Calculated properties

We ran DFT-PBEsol on a (110) thin film of InP (approximately 10 Å thick, with N on the outermost P sites) and found that its ionization energy is 4.8 eV.
We ran DFT-r2SCAN on the (1 1 1) face of Cs2PoI6 in No. 225 (20.3 Å thick) and found that its ionization energy is 6.0 eV.
When the (0 1 0) face of ordered Ga0.4Al0.6As in No. 8 (6.0 Å thick) is calculated with HSE03, the ionization energy is 5.6 eV.
When the (11-20) face of SrRhO6I in No. 149 (5.2 Å thick) is calculated with HISS+SOC, the ionization energy is 7.5 eV.
When the (1 0 0) face of ordered Hg0.4Zn0.6Te in No. 119 (6.6 Å thick) is calculated with DFT-PBEsol, the ionization energy is 4.9 eV.
When the (1 1 0) face of K2LiGaAs2 in No. 64 (4.8 Å thick) is calculated with DFT-HSE06, the ionization energy is 3.4 eV.
We ran DFT-HSE06 on the (0 1 0) face of Ga3NAsSb in No. 8 (5.7 Å thick) and found that its ionization energy is 5.4 eV.
We ran r2SCAN+D3(BJ) on the (0 1 0) face of Cu2O3 in No. 43 (8.9 Å thick) and found that its ionization energy is 6.9 eV.
We ran DFT-r2SCAN on the (11-20) surface of SrAg2SeTe in P3m1 (6.8 Å film) and found that its ionization energy is 4.5 eV.
We ran HISS on a (11-20) film of Y2PtAs2 (about 8 Å thick (on the ordered crystal's own axes), with Ni for the outermost Pt) and found that its ionization energy is 3.8 eV.
We ran DFT-HSE06 on the (100) surface of AgCuAl2Te4 in I-42m (15.2 Å film) and found that its ionization energy is 5.6 eV.
When the (001) surface of AgBO2 in C2/c (9.5 Å film) is calculated with DFT-PBEsol, the ionization energy is 6.4 eV.
When the (1 0 0) face of ordered CdSe0.5Te0.5 in No. 129 (8.3 Å thick) is calculated with DFT-HSE06, the ionization energy is 5.3 eV.
We ran DFT (LDA) on the (0 1 0) face of Ga5AlP4As2 in No. 8 (5.8 Å thick) and found that its ionization energy is 5.6 eV.
We ran r2SCAN+D3(BJ) on a sheet of HfS2 in R-3m (2 layers) and found that its ionization energy is 6.7 eV.
We ran HISS on a sheet of Pd2SeS3 in Pc (2 layers) and found that its ionization energy is 6.1 eV.